Simulation summary

The point defect Os_Ti in rutile (O₂Ti) (total magnetization (μB): 1 for q = +3, 2 for q = +2) was studied in HSE06 + one-dimensional multiphonon theory (remark: depends on the cell's size; from an extrapolated curve; other routes probably dominate; such values missed their lab check badly, and real capture can be far faster), where its electron capture cross-section σn at 300 K via direct multiphonon emission, defect charge q = +3 before capture equals 1.1e-24 cm², its electron capture cross-section σn at 450 K via direct multiphonon emission, defect charge q = +3 before capture equals 4.1e-24 cm² and its direct multiphonon electron capture coefficient at 300 K for the defect in charge state +3 equals 1.4e-17 cm³/s.

Within r2SCAN + one-dimensional multiphonon theory with HSE06 coupling, the point defect Au_In in bixbyite In₂O₃ (#206) (In sublattice position coordinated by 6 O atoms, mean separation 2.19 Å, total spin magnetization 1 μB (charge state +1), 0 μB (charge state 0), metastable state of the +1 defect) (remark: one charge is never the lowest (negative U); from an extrapolated curve; other routes probably dominate; such values missed their lab check badly, and real capture can be far faster) is found to have an electron capture cross-section σn at 300 K via direct multiphonon emission, defect charge q = +1 before capture of 1.2e-14 cm².